Computed values

| Compound | Space group | Method | Remark | Formation energy [eV/atom] |
|---|---|---|---|---|
| rhombohedral Sc3VIr4 | R-3m, no. 166 | GGA-PBEsol | - | -0.7 |
| tetragonal Ba4AsTe2Br | I4/mmm, no. 139 | HSE | - | -1.9 |
| orthorhombic In4CO4 | Cmc2_1, no. 36 | SevenNet-l3i5 (machine-learned potential) | - | -0.9 |
| tetragonal TaTiRu3Co3 | P-4m2, no. 115 | rVV10 | doubtful: it includes the strain energy of another functional's geometry | -0.2 |
| trigonal InBiSSe2 | P3m1, no. 156 | rev-vdW-DF2 | - | -0.5 |
| orthorhombic Ga2InB2As5 | Imm2, no. 44 | MACE-MPA-0 (machine-learned potential) | - | 0.0 |
| IrCoPbO6 | P-31c | mBEEF | doubtful: it includes the strain energy of another functional's geometry | -1.0 |
| Mn2AlZn | P4/mmm | GGA-PBEsol | - | -0.1 |